monoclinic HfO2; PBEsol; electron effective mass: 1.26 m_0
Mg3Cd3Se2Te4 in P3m1, No. 156; MACE-MPA-0 (machine-learned potential); bulk modulus: 36 GPa
Al2CO in R-3m; HSE06; calculated Eg: 1.77 eV
OsO4 in I-42m, No. 121; HSE06+D3; cell length a: 4.676 Å; c-axis lattice parameter: 8.107 Å; ρ_calc: 4.762 g/cm³; mean nearest-neighbour (NN) spacing: 1.701 Å; minimum distance from O to its nearest neighbors: 1.701 Å; maximum distance from O to its first-shell neighbors: 1.701 Å [experiment: OsO4 (C2/c): density = 4.91 g/cm³ (295 K)]
PdNiSn2 in P4mm, No. 99; r²SCAN; ρ_calc: 9.300 g/cm³; mean nearest-neighbour (NN) spacing: 2.631 Å; cell length a: 3.660 Å; c-axis lattice parameter: 5.365 Å; average of the 10 shortest interatomic distances from the Sn site: 2.906 Å
Fe14AlPb in Cmmm, No. 65; PBEsol; net magnetization: 1.91 μ_B/atom
W2MoSe6 in P-6m2, No. 187, at 1.5 GPa; r²SCAN+rVV10; V/N: 20.6 A^3/atom
RbYbSe2 in R-3m, No. 166; HSE06 (remark: doubtful: two programs disagree under PBEsol; 4f levels left out); calculated Eg: 2.85 eV
PtTiMoS6 in P3m1, No. 156; HSE06 (remark: doubtful: it includes the strain energy of another functional's geometry); enthalpy of formation: -0.77 eV atom⁻¹
Cd2ZnSSe2 in Cmc21; PBEsol; hole conductivity effective mass (directional harmonic mean): 0.234 m_0
BaBiS3 in Pm-3m, No. 221; MACE-MPA-0 (machine-learned potential); softest optical mode frequency at q = 0 (negative if unstable): -68.14 cm-1
V2TiMoS8 in Pmm2, No. 25; rVV10; enthalpy of formation: -1.03 eV atom⁻¹
Gd2CN2O2 in P-3m1, No. 164, on the lattice of Nd2CN2O2; HSE06; largest local magnetic moment (spin contribution): 6.848 Bohr magnetons
Ti3Ag3Au in Cmcm, No. 63, Cmcm order with 56% unlike pairs; PBEsol; cell length a: 4.683 Å; lattice constant b: 20.96 Å; c-axis lattice parameter: 4.683 Å; ρ_calc: 9.598 g/cm³; mean nearest-neighbour (NN) spacing: 2.750 Å
WPd3 in Pm-3m; PET-OMat-S (machine-learned potential); bulk modulus: 243 GPa
CrTi2SiC4 in P3m1, No. 156, on the lattice of WTi2SiC4; HSE06; largest local magnetic moment (spin contribution): 2.420 Bohr magnetons